Compound, Space group, System, Theory, Remark, Substitution energy [eV]
TaNbN, P3m1, "C at the N position, 1 in 9", SCAN, doubtful: it includes the strain energy of another functional's geometry, 0.60
Na2CuTiS4, P-6m2, "Ta substituting for Ti, 1 in 4", DFT-PBEsol, -, 0.65
Sn2GeSiO8, Imm2, "Al substituting for Sn (site 1 of 2), 1 in 8", vdW-DF-cx, doubtful: it includes the strain energy of another functional's geometry, -2.64
OsO2, P42/mnm, "Bi substituting for Os, 1 in 8", revPBE, doubtful: it includes the strain energy of another functional's geometry, 0.71
Ga3PAs2, P3m1, "C at the P position, 1 in 4", DFT-PBEsol, -, 2.76
ordered W0.5Mo0.5O3, Pm, "Nb at the W position, 1 in 4", rVV10, doubtful, 0.37
TaSiC2, P-4m2, "P at the C position, 1 in 16", DFT (LDA), doubtful: it includes the strain energy of another functional's geometry, -0.36
ordered SnSSe0.5Te0.5, P3m1, "Br at the Te position, under -2% of biaxial strain in the (0001) plane (on the ordered crystal's own axes), 1 in 4", PBE+D3(BJ), -, -1.23
ordered Pd2Ge0.5Si0.5, P-6, "Ga at the Ge position (site 3 of 3), 1 in 6", PET-OMAD-S (machine-learned potential), -, -0.26
Si5C, P3m1, "P at the C position, 1 in 4", PET-OMAD-S (machine-learned potential), -, -1.66
ordered Sn0.2Si0.8C, I-4m2, "P at the C position (site 1 of 3), 1 in 25", DFT-PBE, doubtful, 1.49
ordered W0.5Mo0.5Se0.5Te1.5, P-3m1, "Cl at the Te position (site 2 of 3), 1 in 18", rev-vdW-DF2, -, 0.20
ordered Cd0.75Zn0.25Se, P-43m, "S at the Se position, 1 in 16", DFT-PBEsol, -, -0.15
ordered Ge0.75Si0.25O2, Cmmm, "Ag at the Si position, 1 in 4", PET-OMat-S (machine-learned potential), -, 9.80
ordered Ga0.625Al0.375As, P3m1, "Ge at the Ga position (site 5 of 5), 1 in 15", DFT-PBEsol, doubtful: it includes the strain energy of another functional's geometry, 0.99
TiSnTe4, P3m1, "Al at the Sn position, 1 in 4", PBE+D3(BJ), -, -0.72
ThWB4, Cmmm, "Ba substituting for Th, 1 in 4", DFT-PBEsol, -, 3.21
AlB2N3, Imm2, "S at the N position (4-fold site), 1 in 15", PBE+D2, doubtful: it includes the strain energy of another functional's geometry, 5.88
ZrTi2N3, I4/mmm, "Mn at the Ti position, 1 in 10", DFT (r2SCAN), -, 2.49
ordered SnS1.5Se0.5, R-3m, "Br at the Se position, 1 in 4", PBEsol+D3(BJ), doubtful: it includes the strain energy of another functional's geometry, -0.81
InGaAl2N4, P-42m, "Ge substituting for Ga, under +1% of biaxial strain in the (001) plane, 1 in 4", DFT-PBE, doubtful: it includes the strain energy of another functional's geometry, 1.95
ZrPtSi, Pnma, "Pd at the Pt position, 1 in 8", PET-OMat-S+D3(BJ) (machine-learned potential), -, 0.50
ordered HfSSe0.5Te0.5, P3m1, "I at the Te position, 1 in 4", r²SCAN+D3(BJ), -, -0.18
Sn2SiGe3, P3m1, "In at the Sn position (next to 4 Ge), 1 in 8", PET-OMat-S (machine-learned potential), -, 0.30
ordered AlP0.75Sb0.25, R3m, "Fe at the Al position (site 4 of 4), 1 in 16", rVV10, doubtful: it includes the strain energy of another functional's geometry, 1.98
In3P2As, P3m1, "Cd substituting for In (next to 3 As and 1 P), 1 in 12", SCAN, doubtful: it includes the strain energy of another functional's geometry, 0.94
NbWS3Se, P3m1, "Ta substituting for W, 1 in 4", rev-vdW-DF2, doubtful: it includes the strain energy of another functional's geometry, -0.78
zinc blende aluminium arsenide, -, "C at the As position, 1 in 16", PET-OMat-S (machine-learned potential), -, 1.71
6H-carborundum, -, "N at the C position (site 2 of 3), 1 in 24", DFT-PBE, doubtful, -0.09
wurtzite aluminium nitride, -, "C at the N position, 1 in 18", DFT (LDA), -, 5.65
Pt2Ga3, P-3m1, "Au at the Pt position, 1 in 12", r²SCAN+rVV10, doubtful, 1.26
SnReS4, P-6m2, "Cl at the S position (next to 3 Re), 1 in 16", r²SCAN+rVV10, doubtful: it includes the strain energy of another functional's geometry, 1.06